First-principles data

- amorphous Al2O3 with OH (rearranged, 1.8 HCl adsorbed per nm²), lateral cell area of 1.11 nm²: HSE06//r2SCAN+rVV10 (remark: a rebuilt layer, which a real surface needn't reach; one patch of a glass that a learned potential made) highest occupied energy level in the top half of the slab with respect to vacuum -7.37 eV, vacuum-referenced CBM projected on the upper half of the slab -2.02 eV
- clean Cu(111), bis(ethylcyclopentadienyl)ruthenium adsorbed on a full inhibitor layer of benzenethiol (bound by PhSH → C6H5S* + ½ H2; 5.4 per nm²), lateral cell area: 1.48 nm²: optB88-vdW//r2SCAN+rVV10 (remark: not checked against measurements) molecular adsorption energy (negative if bound) -0.82 eV
- vacuum-separated Hf0.5Zr0.5O2 (-101) slab containing 8 cation layers and constructed from the monoclinic structure (space group P21/c), hafnium and zirconium occupying alternate planes, 1 H2O added to each face of the 35 Å² cell: r2SCAN+rVV10 (remark: the same calculation in HSE06 missed its lab check; sensitive to the arrangement of H; the k-mesh can miss a band edge) ionization energy (IE) from the bulk VBM to the mean vacuum level of the two faces 6.97 eV
- reaction 3 Al(CH3CH(CH2)CH3)3(g) + 1/2 [Cu(iPr-amd)]2(g) → CuAl2(s) + Al(CH3CH(CH2)CH3)2(iPr-amd)(g) + 7 CH3C(CH2)CH3(g) + 7/2 H2(g), iPr-amd: N,N'-diisopropylacetamidinate: r2SCAN+rVV10//rev-vdW-DF2 (remark: this method missed its lab check, putting depositions too far uphill) reaction energy (electronic) 2.73 eV, ΔG at 200 °C with each gas at 1 bar -3.84 eV, ΔG at 300 °C with each gas at 1 bar -5.00 eV, ΔG at 400 °C with each gas at 1 bar -6.17 eV
- gas-phase ion-pair formation e⁻ + InEtCl2 → InCl2⁻ + C2H5⁺ + e⁻: r2SCAN-D4//ωB97X-D3(BJ) (remark: not checked against measurements) Eth (thermochemical, 0 K) 7.29 eV
- gas-phase NH3 activation by IrCl3 through oxidative addition to yield IrH(NH2)Cl3: transition-state theory with Eckart tunneling on CCSD(T)//ωB97X-D3(BJ) (remark: the same calculation in ωB97M-V missed its lab check on rates; a large T1 diagnostic; needs a change of spin, so may be far slower; may be far slower at low pressure; the pair may be trapped as a complex; strong spin-orbit coupling is left out; its basis overbinds saddles with such heavy atoms, so the barrier is probably too low) log10 k (k in cm³ molecule⁻¹ s⁻¹, 100 °C, triplet path, high-pressure limit) -13.1, log10 k (k in cm³ molecule⁻¹ s⁻¹, 200 °C, triplet path, high-pressure limit) -13.2, log10 k (k in cm³ molecule⁻¹ s⁻¹, 300 °C, triplet path, high-pressure limit) -13.2, log10 k (k in cm³ molecule⁻¹ s⁻¹, 400 °C, triplet path, high-pressure limit) -13.2
- 4H-silicon carbide, carbon divacancy (v(C)–v(C)), C_k–C_k site pair, M(q = -1) = 1 μ_B, M(q = -2) = 0 μ_B: r2SCAN meta-GGA mass-weighted displacement ΔQ between charge states -1 and -2 1.91 amu^½ Å, largest atomic displacement between the -1 and -2 charge states 0.24 Å
- gaseous Al(CH2Ph)Cl2, name: (benzyl)dichloroaluminium: binary-encounter-Bethe (BEB) theory on Hartree-Fock orbitals with an ωB97M-V threshold (remark: not checked against measurements) total electron-impact ionization cross section at 70 eV 23.2 Å², total electron-impact ionization cross section at 100 eV 22.4 Å², total electron-impact ionization cross section at 200 eV 17.5 Å², total electron-impact ionization cross section at 500 eV 10.2 Å², total electron-impact ionization cross section at 1000 eV 6.13 Å²
- vacuum-separated HfO2 (011) slab containing 8 cation layers and constructed from the monoclinic structure (space group P21/c), surface excess of 1 O per 37 Å² on each side, as peroxo species: r2SCAN+rVV10 (remark: not checked against measurements) surface stress along the 5.09 Å cell edge (tensile positive) -1.63 N/m, transverse surface stress (90° to the 5.09 Å cell axis, tensile > 0) 1.58 N/m, magnitude of the shear component of the surface stress along the 5.09 Å axis 0.68 N/m
- 2H-WS2 in P63/mmc, Ta on W's site, in the growth that favours it most, with chemical potentials relative to the elements of -3.17 eV for Ta and -2.29 eV for W: r2SCAN+rVV10 with HSE06 band edges (remark: not checked against measurements) E_form at the VBM (q = -1) 0.22 eV, defect formation energy with EF halfway between the VBM and CBM -0.57 eV
- one added water molecule (whole or as two hydroxyls) in amorphous In-Ga-Zn oxide (In:Ga:Zn = 1:3:2), at a site beside a void where it rests at charge 0 as two hydroxyls, with O bonded to Ga at 1.91 Å, Zn at 2.05 Å, and O bonded to Zn at 2.03 Å, Zn at 2.06 Å, In at 2.17 Å, Fermi level at the conduction band minimum, against water vapour: HISS (remark: a learned potential made the glass; not checked against measurements, and a related check on crystals missed; without dispersion; one site in one model; includes a lasting rearrangement of the glass) formation energy in charge state 0 -1.40 eV
- clean Si(100)-p(2×2) surface with asymmetric dimers, surface Si atom (bonded to 3 Si; 0.7 Å below the surface's top heavy atom; one of 4 alike): r2SCAN on r2SCAN+rVV10 geometries (remark: less sure, as electrons probably drifted into a level that the hole pulls down) Si Bader charge (core-hole state, incl. hole charge) -1.14 e
- the aqueous equilibrium [Ta(C6H4O2)(OH)3(H2O)] ⇌ [TaO(C6H4O2)(OH)2(H2O)]⁻ + H⁺, ligand, in any protonation state: catecholate: ωB97M-V/SMD//B3LYP-D4 with 12 explicit outer waters plus a DLPNO-CCSD(T) correction found without them (remark: the same calculation in ωB97M-V/SMD missed its lab check; the method's mean absolute error on like measurements is 1.9 log units) acid dissociation constant (pKa) at 25 °C 1.6
- TiO2 with an amorphous structure, reaction Ti-O + NH3 → Ti-NH2 + H-O of one molecule with one Ti-O bond, one bond chosen for a low-lying TS, d(Ti–O) = 1.92 Å, ∠Ti–O–Ti = 105° and 114° from this bond, 5 O on the attacked Ti, 3 Ti on the leaving O: r2SCAN+rVV10 (remark: not checked against measurements; a learned potential made the glass; other bonds change too; the search is unsure in glasses with a metal) energy of the pre-reaction complex relative to the gas-phase molecule and the bare glass -0.60 eV
- amorphous oxide of Ga and Zn in the atomic ratio 5:1, O atom (bonded to 2 Ga at 1.79 Å), quenched sample no. 2, free of defects: HSE06 on r2SCAN geometries (remark: such values missed their lab check; a learned potential made the glass) ¹⁷O quadrupolar coupling constant C_Q -5.63 MHz
- S substituting for Ir at the Σ3 (112)[1-10] symmetric tilt grain boundary in IrAl with the CsCl structure, replacing iridium 0.8 Å from the grain-boundary plane, one solute atom for every 0.88 nm²: r2SCAN meta-GGA (remark: not checked against measurements) impurity segregation energy with respect to a substitutional lattice site in bulk IrAl (negative if bound) -1.40 eV
- bismuth at the Σ9 (221)[1-10] symmetric tilt grain boundary in fcc aluminum, A = 0.96 nm² per solute: RPBE (remark: the same calculation in r2SCAN missed its lab check) ΔE_seg for the most stable segregation site, bulk Al substitutional reference (negative = attractive) -0.72 eV
- bare NiSi (010) substrate (Pnma axes, b < a, c), intact adsorbed BCl3, 0.89 nm⁻² coverage: r2SCAN on r2SCAN+rVV10 geometries (remark: the thin slab distorts; the surface is metastable, as it has a lower form; at best metastable, as a reacted form is lower) electron work function (EWF) with adsorbate 5.05 eV
- the gas-phase dissociative electron attachment e⁻ + SiH3CH2SiH2Me → CH3SiH2CH2SiH2⁻ + H, parent molecule: 1,3-disilabutane: B2GP-PLYP-D3(BJ)//ωB97X-D3(BJ) (remark: not checked against measurements) Eth (thermochemical, 0 K) 2.54 eV
- HfC in Fm-3m, neutral C vacancy, removed C referred to the pure element: RPBE on rescaled r2SCAN geometries (remark: not checked against measurements) defect formation enthalpy ΔHf 1.13 eV
- Ge-doped SnO2 (P42/mnm, 3.12% of Sn sites substituted, 8.6×10²⁰ cm⁻³), periodic dopants in the neutral charge state, lattice vectors of the r2SCAN-relaxed undoped host, spin-orbit effects omitted: r2SCAN meta-GGA (remark: not checked against measurements) doped-to-undoped conduction band velocity ratio at the filling level for one electron per dopant, corrected for supercell band folding 1, spectral weight of the unfolded conduction band at the level corresponding to one electron per dopant 99 %, fraction of conduction-band weight on germanium at the level one electron per dopant would fill to 2.0 %, CB weight on replaced host atom (undoped, at EF for n = N_dopant) 1.7 %
- gaseous MoF2Cl2, name: dichlorodifluoromolybdenum: ωB97X-D3(BJ) Hirshfeld partial charge on molybdenum 0.81 e, Hirshfeld partial charge on each fluorine atom -0.23 e, Hirshfeld partial charge on each chlorine atom -0.17 e, Hirshfeld Nα − Nβ for the Mo atom 1.56, spin population (Hirshfeld) of each fluorine atom 0.09, spin population (Hirshfeld) of each chlorine atom 0.13
- WSi2 film grown by thermal ALD from sequential WCl6 and SiH3N(CH3)2 exposures, in that order, on Si-terminated tetragonal-phase WSi2(112), doses: 10 Pa for 2 s then 100 Pa for 10 s, with 5 s purges: a mean-field microkinetic model on RPBE//rev-vdW-DF2 (worse than guessing on published processes) (remark: this model missed its lab check; some by-products' volatility is assumed; saturation is unsure, as dense layers rebuild the surface; no growth of WSi2; that may be false, as this functional puts deposition too far uphill; not yet steady) net Si loading per cycle at T = 100 °C -0.014 atoms/nm², net W loading per cycle at T = 100 °C 0.00 atoms/nm²
- decomposition of adsorbed Al(Me-amd)Cl to adsorbed Al(Me-amd) and adsorbed Cl on Al3Sc(111) terminated by both Al and Sc, Me-amd: N,N'-dimethylacetamidinate: RPBE//rev-vdW-DF2 (remark: this method puts whole depositions too far uphill) reaction energy with each species adsorbed separately 0.32 eV
- gaseous RuMe3, name: trimethylruthenium: binary-encounter-Bethe (BEB) theory on Hartree-Fock orbitals with an ωB97M-V threshold (remark: not checked against measurements; Hartree-Fock's electronic state may differ from DFT's) ⟨σ_ion v⟩ for Maxwellian electrons at kT_e = 2 eV 5.8e-16 m³/s, ⟨σ_ion v⟩ for Maxwellian electrons at kT_e = 3 eV 3.9e-15 m³/s, ⟨σ_ion v⟩ for Maxwellian electrons at kT_e = 5 eV 2.3e-14 m³/s, ⟨σ_ion v⟩ for Maxwellian electrons at kT_e = 10 eV 1.1e-13 m³/s
- Al in place of Hf at the 180° domain wall on (010) in polar orthorhombic (Pca21) HfO2, with the tetragonal pattern reversed and the polar layers in register, which is locally Pbca, at +1% biaxial strain across the polar axis, charge -1, defect at (0, 0, 0) of the non-polar parent's cell, one defect per 53 Å² of wall, wall moving with oxygen crossing the cation plane: PBEsol on r2SCAN+rVV10 geometries (remark: not checked against measurements; uncorrected for its images' field, which can attract the wall) migration barrier for the domain-wall step through the defect, easier direction 0.658 eV, Ea for the wall step through the defect, harder direction 0.892 eV, overall energy barrier for the domain wall to pass the defect, easier direction 1.108 eV, overall DW propagation barrier across the defect site (harder direction) 1.109 eV
- wurtzite Al0.67Sc0.33N(0001) capacitor with short-circuited Al(111) electrodes, 8 cation planes thick, ordered alloy with zigzag chains of the rarer cation, fcc Al strained to fit the film, abrupt single-domain model, with 2/3 N added for each outermost cation at its top interface, polarized toward the top interface, planes counted from the interface that the polarization points away from: r2SCAN+rVV10 (remark: not checked against measurements; an electrode reconstructed) out-of-plane polar displacement of cations relative to anions in cation layer 7 0.50 Å, out-of-plane polar displacement of cations relative to anions in cation layer 8 0.52 Å
- B19 MoIr, no grain boundaries, completely diffuse surface scattering, orientation average: RPBE + a Boltzmann size-effect model (remark: not checked against measurements; its bulk resistivity comes from a calculation that missed its lab check) resistivity of a 5 nm wide square wire at 295 K 26.3 uOhm cm, resistivity of a 10 nm wide square wire at 295 K 18.9 uOhm cm, resistivity of a 20 nm wide square wire at 295 K 15.1 uOhm cm, resistivity of a 50 nm wide square wire at 295 K 13.0 uOhm cm
- H-terminated Si(001)-(2×1) except at the reaction site, reaction SiH3Cl(g) → SiH3* + Cl* (dissociative adsorption) at the two atoms of one dimer (bare Ge and bare Ge), 2.36 nm² slab cell: r2SCAN+rVV10 (remark: this method missed its lab check on barriers) Ea from the adsorbed state 0.37 eV, transition state energy with respect to the isolated reactants -0.05 eV, backward reaction barrier 1.67 eV, overall kinetic barrier (largest cumulative energy climb between any state and a later one) 0.37 eV
- transition state of the gas-phase oxygen transfer Ru(tmm)(CO)2 + N2O → RuO(tmm)(CO)2 + N2, singlet path; tmm: trimethylenemethane: ωB97X-D3(BJ) absolute frequency of the imaginary mode 772 cm-1, Hirshfeld fragment charge (first reactant) 0.03 e
- clean Mo(110), reaction SiMe(NMe2)3 → SiMe(NMe2)2* + NMe2* (SiMe(NMe2)3 = tris(dimethylamino)(methyl)silane), lateral cell area: 1.12 nm²: optB88-vdW//r2SCAN+rVV10 (remark: r2SCAN+rVV10 missed its lab check on barriers; the saddle may be that of another motion) activation barrier relative to the adsorbed state 0.08 eV, TS energy relative to separated reactants -1.38 eV, largest local barrier along the path, from an on-path minimum 0.43 eV
- L12 ScIr3, no grain boundaries, completely diffuse surface scattering, orientation average: r2SCAN + SOC + a Boltzmann size-effect model (remark: not checked against measurements; its bulk resistivity comes from a calculation that missed its lab check) resistivity of a 5 nm wide square wire at 295 K 42.5 uOhm cm, resistivity of a 10 nm wide square wire at 295 K 35.0 uOhm cm, resistivity of a 20 nm wide square wire at 295 K 31.3 uOhm cm, resistivity of a 50 nm wide square wire at 295 K 29.3 uOhm cm